Computed values

r²SCAN + SOC gives conduction-band electrons in C10H12CdN4O4 [P-1] a 600 K Seebeck coefficient when doped to 1e+18 carriers per cubic centimeter of -726 μV/K, a 600 K Seebeck coefficient when doped to 1e+19 carriers per cubic centimeter of -527 μV/K, a 600 K Seebeck coefficient when doped to 1e+20 carriers per cubic centimeter of -329 μV/K and a 600 K Seebeck coefficient when doped to 1e+21 carriers per cubic centimeter of -130 μV/K.
r²SCAN + SOC predicts that conduction-band electrons in YMoN3 [Ama2] (remark: The undoped crystal's own electrons and holes change the coefficient by 10 μV/K or more up to 10¹⁸ per cm³ at 900 K, and the second set's often at heavier doping and lower temperature too. Those values hang on the gap, and on giving electrons and holes the same relaxation time. r2SCAN usually makes a gap too narrow. HSE06 gives these bands a gap of 1.98 eV) has a 600 K Seebeck coefficient when doped to 1e+18 carriers per cubic centimeter of -613 μV/K, a 600 K Seebeck coefficient when doped to 1e+19 carriers per cubic centimeter of -415 μV/K, a 600 K Seebeck coefficient when doped to 1e+20 carriers per cubic centimeter of -218 μV/K and a 600 K Seebeck coefficient when doped to 1e+21 carriers per cubic centimeter of -51 μV/K.
HSE06 + SOC predicts that electrons in BaBiO2(NO3) [Cm] has a 600 K Seebeck coefficient when doped to 1e+18 carriers per cubic centimeter of -699 μV/K, a 600 K Seebeck coefficient when doped to 1e+19 carriers per cubic centimeter of -501 μV/K, a 600 K Seebeck coefficient when doped to 1e+20 carriers per cubic centimeter of -304 μV/K and a 600 K Seebeck coefficient when doped to 1e+21 carriers per cubic centimeter of -114 μV/K.
r²SCAN + SOC predicts that holes in FeAsP [P21/c] (remark: The undoped crystal's own electrons and holes change the coefficient by 10 μV/K or more up to 10¹⁹ per cm³ at 600 K and up to 10²⁰ at 900 K, and the second set's often at heavier doping and lower temperature too. Those values, of which some even have their sign reversed, hang on the gap, and on giving electrons and holes the same relaxation time. r2SCAN usually makes a gap too narrow) has a 600 K Seebeck coefficient when doped to 1e+18 carriers per cubic centimeter of -79 μV/K, a 600 K Seebeck coefficient when doped to 1e+19 carriers per cubic centimeter of 460 μV/K, a 600 K Seebeck coefficient when doped to 1e+20 carriers per cubic centimeter of 410 μV/K and a 600 K Seebeck coefficient when doped to 1e+21 carriers per cubic centimeter of 218 μV/K.
r²SCAN + SOC gives conduction-band electrons in Ag3(NO3)2(N3) [Cmc21] a 600 K Seebeck coefficient when doped to 1e+18 carriers per cubic centimeter of -734 μV/K, a 600 K Seebeck coefficient when doped to 1e+19 carriers per cubic centimeter of -536 μV/K, a 600 K Seebeck coefficient when doped to 1e+20 carriers per cubic centimeter of -338 μV/K and a 600 K Seebeck coefficient when doped to 1e+21 carriers per cubic centimeter of -148 μV/K.
HSE06 + SOC predicts that hole transport in SnGeS2 [Pmc21] has a 600 K Seebeck coefficient when doped to 1e+18 carriers per cubic centimeter of 529 μV/K, a 600 K Seebeck coefficient when doped to 1e+19 carriers per cubic centimeter of 335 μV/K, a 600 K Seebeck coefficient when doped to 1e+20 carriers per cubic centimeter of 178 μV/K and a 600 K Seebeck coefficient when doped to 1e+21 carriers per cubic centimeter of 105 μV/K.
r²SCAN + SOC gives holes in HfTiO4 [P1] a 600 K Seebeck coefficient when doped to 1e+18 carriers per cubic centimeter of 804 μV/K, a 600 K Seebeck coefficient when doped to 1e+19 carriers per cubic centimeter of 606 μV/K, a 600 K Seebeck coefficient when doped to 1e+20 carriers per cubic centimeter of 409 μV/K and a 600 K Seebeck coefficient when doped to 1e+21 carriers per cubic centimeter of 220 μV/K.
HSE06 + SOC gives conduction-band electrons in BaSe3 [P-421m] a 600 K Seebeck coefficient when doped to 1e+18 carriers per cubic centimeter of -576 μV/K, a 600 K Seebeck coefficient when doped to 1e+19 carriers per cubic centimeter of -380 μV/K, a 600 K Seebeck coefficient when doped to 1e+20 carriers per cubic centimeter of -203 μV/K and a 600 K Seebeck coefficient when doped to 1e+21 carriers per cubic centimeter of -98 μV/K.
HSE06 + SOC predicts that hole transport in KTiPSe5 [C2/m] has a 600 K Seebeck coefficient when doped to 1e+18 carriers per cubic centimeter of 711 μV/K, a 600 K Seebeck coefficient when doped to 1e+19 carriers per cubic centimeter of 512 μV/K, a 600 K Seebeck coefficient when doped to 1e+20 carriers per cubic centimeter of 316 μV/K and a 600 K Seebeck coefficient when doped to 1e+21 carriers per cubic centimeter of 132 μV/K.
HSE06 + SOC gives holes in ZrW2O8 [P213] (remark: The holes are so heavy that they may hop rather than move in bands, which the calculation assumes) a 600 K Seebeck coefficient when doped to 1e+18 carriers per cubic centimeter of 798 μV/K, a 600 K Seebeck coefficient when doped to 1e+19 carriers per cubic centimeter of 600 μV/K, a 600 K Seebeck coefficient when doped to 1e+20 carriers per cubic centimeter of 401 μV/K and a 600 K Seebeck coefficient when doped to 1e+21 carriers per cubic centimeter of 200 μV/K.
HSE06 + SOC gives hole transport in heterogenite (CoO2H) [R-3m] a 600 K Seebeck coefficient when doped to 1e+18 carriers per cubic centimeter of 813 μV/K, a 600 K Seebeck coefficient when doped to 1e+19 carriers per cubic centimeter of 615 μV/K, a 600 K Seebeck coefficient when doped to 1e+20 carriers per cubic centimeter of 416 μV/K and a 600 K Seebeck coefficient when doped to 1e+21 carriers per cubic centimeter of 220 μV/K.
HSE06 + SOC gives holes in ZrSe5 [Cmcm] a 600 K Seebeck coefficient when doped to 1e+18 carriers per cubic centimeter of 16 μV/K, a 600 K Seebeck coefficient when doped to 1e+19 carriers per cubic centimeter of 167 μV/K and a 600 K Seebeck coefficient when doped to 1e+20 carriers per cubic centimeter of 89 μV/K.
r²SCAN + SOC gives hole transport in Tl2PdSe2 [Pbam] (remark: The undoped crystal's own electrons and holes change the coefficient by 10 μV/K or more up to 10²⁰ per cm³ at 300 K, up to 10²⁰ at 600 K and up to 10²¹ at 900 K, and the second set's often at heavier doping and lower temperature too. Those values, of which some even have their sign reversed, hang on the overlap, and on giving electrons and holes the same relaxation time. r2SCAN can close a real gap. HSE06 gives these bands a gap of 0.11 eV) a 600 K Seebeck coefficient when doped to 1e+18 carriers per cubic centimeter of -61 μV/K, a 600 K Seebeck coefficient when doped to 1e+19 carriers per cubic centimeter of -58 μV/K, a 600 K Seebeck coefficient when doped to 1e+20 carriers per cubic centimeter of -32 μV/K and a 600 K Seebeck coefficient when doped to 1e+21 carriers per cubic centimeter of 63 μV/K.
r²SCAN + SOC gives hole transport in Ag3Sc(PO4)2 [C2/m] (remark: The holes are so heavy that they may hop rather than move in bands, which the calculation assumes) a 600 K Seebeck coefficient when doped to 1e+18 carriers per cubic centimeter of 807 μV/K, a 600 K Seebeck coefficient when doped to 1e+19 carriers per cubic centimeter of 609 μV/K, a 600 K Seebeck coefficient when doped to 1e+20 carriers per cubic centimeter of 410 μV/K and a 600 K Seebeck coefficient when doped to 1e+21 carriers per cubic centimeter of 207 μV/K.
r²SCAN + SOC gives conduction-band electrons in Na3RhH6 [Pnma] a 600 K Seebeck coefficient when doped to 1e+18 carriers per cubic centimeter of -598 μV/K, a 600 K Seebeck coefficient when doped to 1e+19 carriers per cubic centimeter of -400 μV/K, a 600 K Seebeck coefficient when doped to 1e+20 carriers per cubic centimeter of -211 μV/K and a 600 K Seebeck coefficient when doped to 1e+21 carriers per cubic centimeter of -68 μV/K.
r²SCAN + SOC predicts that conduction-band electrons in K3MoO3(PO4) [C2/m] (remark: The electrons are so heavy that they may hop rather than move in bands, which the calculation assumes) has a 600 K Seebeck coefficient when doped to 1e+18 carriers per cubic centimeter of -756 μV/K, a 600 K Seebeck coefficient when doped to 1e+19 carriers per cubic centimeter of -557 μV/K, a 600 K Seebeck coefficient when doped to 1e+20 carriers per cubic centimeter of -358 μV/K and a 600 K Seebeck coefficient when doped to 1e+21 carriers per cubic centimeter of -157 μV/K.